First-principles data

r2SCAN+rVV10 predicts that a (110) superlattice of perovskite SrTiO3 and SrZrO3 (2 and 2 cation planes in turn, stress-free, space group Pc) (remark: not checked against measurements) has an O character of the VBM of 0.96, a CBM Ti fraction of 0.81, a CBM Zr fraction of 0.11 and a CBM O fraction of 0.05. r2SCAN+rVV10 gives Ca-deficient perovskite CaTiO3 with 1 Ca-site vacancy and 2 Ca-site Nd per 8 f.u. (lowest-energy config. found, stress = 0, s.g. Pmm2) (remark: not checked against measurements; 4f levels left out) an O character of the VBM of 0.96 and a CBM Ti fraction of 0.93. r2SCAN+rVV10 predicts that Hf-site-substituted SrHfO3 in the perovskite structure (4 Sn per 8 f.u.) (P-1, one SQS, σij = 0) (remark: not checked against measurements) has an O character of the VBM of 0.95, a CBM O fraction of 0.39, a CBM Sn fraction of 0.33, a CBM Hf fraction of 0.23 and a CBM Sr fraction of 0.06. r2SCAN+rVV10 predicts that perovskite CaTiO3 with 4 Ca replaced by Na and 4 Ti by Nb in a supercell of 8 formula units (single stress-free SQS cell, P1) (remark: not checked against measurements) has an O character of the VBM of 0.96, a CBM Nb fraction of 0.63, a CBM Ti fraction of 0.30 and a CBM O fraction of 0.06. r2SCAN+rVV10 gives perovskite SrTiO3 with 6 Ca for Sr and 6 Hf for Ti in 8 formula units (one quasi-random cell, stress-free, space group P1) (remark: not checked against measurements) an O character of the VBM of 0.94, a Hf character of the VBM of 0.05, a CBM Ti fraction of 0.78, a CBM Hf fraction of 0.10 and a CBM O fraction of 0.10.